DFT results

With RPBE//rev-vdW-DF2, we obtain for the conversion of Ru(acac)2(CO)2* to co-adsorbed Ru(CH3C(O)CHC(CH2)O)(acac)(CO)2* and H* on Ru(0001) covered beforehand with 3.8 NH per nm² (1.59 nm² cell, acac: acetylacetonate) (remark: any barrier to entering the layer is left out) a transition-state energy referenced to the vapor-phase reactant of 1.41 eV. With r²SCAN+rVV10//rev-vdW-DF2, we obtain for the dissociation of adsorbed N2H4 into 2 adsorbed NH2 on Mo(110) with 2.9 preadsorbed (CH3)3CN per nm² (1.75 nm² cell) (remark: the same calculation in rev-vdW-DF2 missed its lab check on clean surfaces' barriers; any barrier to entering the layer is left out) a transition-state energy referenced to the vapor-phase reactant of -0.85 eV.